Computed values

| crystal | symmetry | system | functional | remark | result |
|---|---|---|---|---|---|
| NaAlH4 | I41/a | (101) surface, 4.5 Å film | HSE | - | distance between the film's outermost nuclei 4.263 Å; shortest distance between two atoms 1.621 Å |
| Ti6CrGa5 | Immm | - | SevenNet-0 (machine-learned potential) | without LO-TO splitting | highest zone-center phonon frequency 229 cm-1 |
| Mg4PtSi2 | R-3m | (11-20) surface, 11.0 Å film | r2SCAN+SOC | - | theoretical band gap 0.00 eV |
| CsRhSe2 (11-20) surface | P-3m1 | 9.7 Å thick | HSE | - | ionization energy 3.42 eV |